hybrid DFT (HSE06) gives Mg₂Ir₃Zn₃ [Amm2] a calculated band gap of 0.00 eV. DFT (r2SCAN) gives YbCo₂ [Fd-3m] ((001) biaxial strain, ε∥ = +3%, ε⊥ = 0) (remark: without LO-TO splitting) a highest optical phonon frequency at Γ of 220 cm-1. DFT (PBEsol) gives Ba2ZnTe2F2 [P-4m2] (+3.38% shear strain between [001] and [100]) an ε(0) of 13.0. HSE03 gives CrAlH₆ [R-3] a net magnetic moment μ of 0.38 μ_B/atom. vdW-DF-C09 gives RbCl₂F [P4/mmm] (+0.5% [100] uniaxial strain) a cell volume per atom of 25.9 A^3/atom. hybrid DFT (HSE06) gives TiZnAl [P-6m2] (on the lattice of TiZnGa) a N(E) within ~0.2 eV of EF of 0.311 states/eV per atom and an average electron speed at the Fermi level of 4.896 10⁵ m/s. DFT (PBEsol) gives TaCoIr₂ [I-4m2] a N(E) within ~0.2 eV of EF of 0.905 states/eV per atom and an average electron speed at the Fermi level of 2.709 10⁵ m/s. WC gives Ca₂Ag₃ [P-3m1] (remark: without LO-TO splitting) a highest optical phonon frequency at Γ of 194 cm-1. DFT (PBEsol) predicts that InScGaAl₂N₅ [Cm] has a transverse wave speed cT in a polycrystalline solid of 3.900 km s⁻¹ and a Debye temperature ΘD from the average sound velocity of 563.5 K. DFT (r2SCAN) gives CdGa₄P₄Se [R3m] an average electron effective mass of 0.15 m_e. r²SCAN+D3(BJ) predicts that zincblende SnGe (at 1.5 GPa) has a N(E) within ~0.2 eV of EF of 0.009 states/eV per atom. SevenNet-0 (machine-learned potential) predicts that NbNi2Al [P63/mmc] has a cell volume per atom of 13.8 A^3/atom.